DFT results

## the aqueous cleavage of the Si-O bond of Si(OSiH3)2(OCH3)-OSiH3 (a cluster model of SiO2) by OH⁻, 3 further explicit waters, etchant at 1 mol/L, associative path
ωB97M-V/SMD//B3LYP-D4 results
remark: this method missed its lab check; the change with temperature is unreliable
Gibbs free energy barrier at 80 °C (largest rise from the reactants or any preceding minimum): 64.6 kJ/mol
log10 of the Eyring rate constant per bond (s⁻¹) at 80 °C and 1 M etchant: 3.3

## attack of aqueous OH⁻ on the SiGe cluster model GeH(GeH3)(SiH3)-GeH3 with cleavage of the Ge–Ge bond, extra explicit H2O: 3, etchant: 1 mol/L, pathway: direct, no adduct
ωB97M-V/SMD//B3LYP-D4 results
remark: this method missed its lab check; the change with temperature is unreliable; ωB97M-V's barriers for Ge and SiGe are far above those from measured etch rates
Gibbs free energy barrier at 80 °C (largest rise from the reactants or any preceding minimum): 125.4 kJ/mol
log10 of the Eyring rate constant per bond (s⁻¹) at 80 °C and 1 M etchant: -5.7

## the aqueous cleavage of the Ge-O bond of GeH2(SiH3)-OH (a cluster model of SiGe) by OH⁻, 3 further explicit waters, etchant at 1 mol/L, associative path
ωB97M-V/SMD//B3LYP-D4 results
remark: this method missed its lab check; the change with temperature is unreliable
Gibbs free energy barrier at 80 °C (largest rise from the reactants or any preceding minimum): 49.6 kJ/mol
log10 of the Eyring rate constant per bond (s⁻¹) at 80 °C and 1 M etchant: 5.5

## F⁻ attack on Si(OH)3-CH2CH2SiH3 (a cluster representing SiC or SiCO) with Si–C cleavage in water, plus 3 explicit H2O, etchant conc. 1 M, proceeding associatively
ωB97M-V/SMD//B3LYP-D4 results
remark: this method missed its lab check; the change with temperature is unreliable
Gibbs free energy barrier at 80 °C (largest rise from the reactants or any preceding minimum): 178.1 kJ/mol
log10 of the Eyring rate constant per bond (s⁻¹) at 80 °C and 1 M etchant: -13.5

## aqueous-phase hydrolysis of the Si-O linkage by H3O⁺ in the Si(OH)3-OSi(OH)3 cluster representing SiO2, plus 2 explicit H2O, etchant conc. 1 M, proceeding associatively
ωB97M-V/SMD//B3LYP-D4 results
remark: this method missed its lab check; the change with temperature is unreliable; probably too high, as the hydronium must stay beside the bond
Gibbs free energy barrier at 80 °C (largest rise from the reactants or any preceding minimum): 92.2 kJ/mol
log10 of the Eyring rate constant per bond (s⁻¹) at 80 °C and 1 M etchant: -0.8
Gibbs free energy barrier at 160 °C (largest rise from the reactants or any preceding minimum): 106.7 kJ/mol
log10 of the Eyring rate constant per bond (s⁻¹) at 160 °C and 1 M etchant: 0.1

## aqueous reaction Si(NH2)2(OH)-NHSiH3 + NH2O⁻ (Si–N scission, SiN_x cluster model), plus 3 explicit H2O, etchant conc. 1 M, proceeding associatively
ωB97M-V/SMD//B3LYP-D4 results
remark: this method missed its lab check; the change with temperature is unreliable; ωB97M-V's Si-N barriers are far below those from measured etch rates
Gibbs free energy barrier at 80 °C (largest rise from the reactants or any preceding minimum): 61.5 kJ/mol
log10 of the Eyring rate constant per bond (s⁻¹) at 80 °C and 1 M etchant: 3.8

## the aqueous cleavage of the Ti-O bond of Ti(OH)3-OTi(OH)3 (a cluster model of TiO2) by HF, 3 further explicit waters, etchant at 1 mol/L, a path on which the metal first binds the new group
ωB97M-V/SMD//B3LYP-D4 results
remark: this method missed its lab check; the change with temperature is unreliable; the metal has fewer neighbors than in many solids, so may react far more easily than its film; the metal may hold too few waters; ωB97M-V's barriers on metals are below measured ones; forms with a further bridge, which can be much lower, were left out
Gibbs free energy barrier at 80 °C (largest rise from the reactants or any preceding minimum): 49.5 kJ/mol
log10 of the Eyring rate constant per bond (s⁻¹) at 80 °C and 1 M etchant: 5.5

## Si-Ge bond oxidation by H2O2 + F⁻ (aqueous, SiGe cluster model Si(GeH3)(OH)2-GeH3), +3 explicit H2O, [preassociated etchant] = 1 M, stepwise oxidation
ωB97M-V/SMD//B3LYP-D4 results
remark: this method missed its lab check; the change with temperature is unreliable; ωB97M-V's barriers for Ge and SiGe are far above those from measured etch rates
Gibbs free energy barrier at 80 °C (largest rise from the reactants or any preceding minimum): 58.9 kJ/mol
decadic logarithm of the Eyring–Polanyi rate per bond in s⁻¹ at 80 °C with the pre-formed etchant complex at 1 mol dm⁻³: 4.2

## breaking in water of the hafnium–oxygen bond of Hf(OH)3-OHf(OH)3, a cluster mimicking HfO2, by NH2OH binding through its own oxygen, explicit solvation by 3 further H2O, 1 mol dm⁻³ etchant, mechanism in which the metal first coordinates the new ligand
ωB97M-V/SMD//B3LYP-D4 results
remark: this method missed its lab check; the change with temperature is unreliable; the metal has fewer neighbors than in many solids, so may react far more easily than its film; the metal may hold too few waters; ωB97M-V's barriers on metals are below measured ones; forms with a further bridge, which can be much lower, were left out
Gibbs free energy of activation ΔG‡ at 80 °C for the greatest climb from the reactants or any previously reached minimum (whether or not on the path): 78.0 kJ/mol
log10 of the Eyring rate constant per bond (s⁻¹) at 80 °C and 1 M etchant: 1.3

## wet-etch step in which HCl in water breaks the Zr-O bond of the ZrO2 cluster model ZrF3-OZr(OH)3, route starting with metal binding of the new group, in 1 M pre-associated etchant with 3 extra explicit solvent waters
ωB97M-V/SMD//B3LYP-D4 results
remark: this method missed its lab check; the change with temperature is unreliable; the metal has fewer neighbors than in many solids, so may react far more easily than its film; the metal may hold too few waters; ωB97M-V's barriers on metals are below measured ones; forms with a further bridge, which can be much lower, were left out
Gibbs free energy of activation ΔG‡ at 80 °C for the greatest climb from the reactants or any previously reached minimum (whether or not on the path): 61.3 kJ/mol
decadic logarithm of the Eyring–Polanyi rate per bond in s⁻¹ at 80 °C with the pre-formed etchant complex at 1 mol dm⁻³: 3.8

## the aqueous cleavage of the Si-O bond of Si(OH)3-OB(OH)3⁻ (a cluster model of borosilicate glass) by acid hydrolysis with H3O⁺, 3 further explicit waters, etchant at 1 mol/L, associative path
ωB97M-V/SMD//B3LYP-D4 results
remark: this method missed its lab check; the change with temperature is unreliable
Gibbs free energy barrier at 80 °C (largest rise from the reactants or any preceding minimum): 66.3 kJ/mol
log10 of the Eyring rate constant per bond (s⁻¹) at 80 °C and 1 M etchant: 3.1
Gibbs free energy barrier at 160 °C (largest rise from the reactants or any preceding minimum): 77.4 kJ/mol
log10 of the Eyring rate constant per bond (s⁻¹) at 160 °C and 1 M etchant: 3.6

## rupture of the Si–N linkage of Si(OH)3-NHSiH3, a molecular model of silicon nitride, by HF together with HCl in aqueous medium, associative reaction path, 1 M etchant as a preformed complex, 3 added explicit waters
ωB97M-V/SMD//B3LYP-D4 results
remark: this method missed its lab check; the change with temperature is unreliable; ωB97M-V's Si-N barriers are far below those from measured etch rates
Gibbs free energy barrier at 80 °C (largest rise from the reactants or any preceding minimum): 31.9 kJ/mol
decadic logarithm of the Eyring–Polanyi rate per bond in s⁻¹ at 80 °C with the pre-formed etchant complex at 1 mol dm⁻³: 8.2